With r2SCAN+rVV10, we obtain for HfO$_{2}$ (polar orthorhombic Pca2₁) doped with Gd on 12.5% of the cation sublattice and charge-balanced by vacancies on 3.12% of O sites (Hf$_{28}$Gd$_{4}$O$_{62}$ SQS (one configuration), (111) film strained biaxially by -2%, collective polarization reversal with role reversal of polar and spacer layers) (remark: includes an atom's hop to another site; 4f levels left out) a volume per cation at the transition state of 33.37 Å3 and a theoretical VBM–CBM gap (at the transition state) of 4.29 eV.

Calculations on tetragonal (P42/nmc) Hf0.75Zr0.25O2 with Ti on 3.12% of the cation sites (stress-free, one quasi-random Hf23Zr8TiO64 cell) with r2SCAN+rVV10 yield a volume/cation of 33.06 Å3.

With r2SCAN+rVV10, we obtain for tetragonal (P42/nmc) Hf0.5Zr0.5O2 with Sr on 6.25% of the cation sites and Nb on 12.5% of the cation sites (stress-free, one quasi-random Hf13Zr13Nb4Sr2O64 cell) (remark: the tetragonal cell is distorted, and is tetragonal only on average) a volume/cation of 34.41 Å3.

With r2SCAN+rVV10, we obtain for polar orthorhombic (Pca21) ZrO$_{2}$ with N on 3.12% of the anion sites and compensating vacancies on 1.56% of the O sites ((111) film at 0% biaxial strain, Zr32O61N2 cell, lowest unconstrained path found for polarization reversal in 32 formula units) a volume per cation at the transition state of 33.95 Å3 and a theoretical VBM–CBM gap (at the transition state) of 3.87 eV.

Calculations on antipolar o-HfO$_{2}$ (Pbca) with 6.25% Mg cation substitution compensated by 3.12% vacancies on the O sublattice (polar-phase (111) in-plane lattice, ε$_{∥}$ = -2%, this phase in its lowest-energy epitaxial orientation, single quasirandom Hf$_{30}$Mg$_{2}$O$_{62}$ supercell) with r2SCAN+rVV10 yield a volume/cation of 32.28 Å3 and a mean in-plane stress (tensile positive) of -5.6 GPa.

With r2SCAN+rVV10, we obtain for polar o-HfO$_{2}$ co-doped with cation-site Al (3.12%) and anion-site H (1.56%) (unstressed, one Hf$_{31}$AlO$_{63}$H SQS, uniform polarization inversion, SA-type oxygen displacement across the cation planes, Pbcm structure on the path) a volume per cation at the transition state of 32.02 Å3 and a theoretical VBM–CBM gap (at the transition state) of 4.76 eV.

Calculations on polar Pca2₁ HfO$_{2}$ with cation-site fractions of 3.12% Si and 3.12% Ce (cell relaxed to zero stress, single Hf$_{30}$SiCeO$_{64}$ SQS, lowest-energy polarization inversion path found with no imposed uniformity, 32 f.u.) with r2SCAN+rVV10 (remark: the saddle is unconfirmed) yield a volume per cation at the transition state of 33.40 Å3 and a theoretical VBM–CBM gap (at the transition state) of 2.55 eV.

With r2SCAN+rVV10, we obtain for Hf$_{0.25}$Zr$_{0.75}$O$_{2}$ (polar orthorhombic Pca2₁) doped with Sc on 6.25% of the cation sublattice and charge-balanced by vacancies on 1.56% of O sites (cell relaxed to zero stress, single Zr$_{23}$Hf$_{7}$Sc$_{2}$O$_{63}$ SQS, lowest-energy polarization inversion path found with no imposed uniformity, 32 f.u.) a volume per cation at the transition state of 33.65 Å3 and a theoretical VBM–CBM gap (at the transition state) of 4.28 eV.

Calculations on antipolar o-Hf$_{0.5}$Zr$_{0.5}$O$_{2}$ (Pbca) with 12.5% Tm cation substitution compensated by 3.12% vacancies on the O sublattice (fully relaxed, single Hf$_{14}$Zr$_{14}$Tm$_{4}$O$_{62}$ SQS) with r2SCAN+rVV10 yield a volume/cation of 33.97 Å3.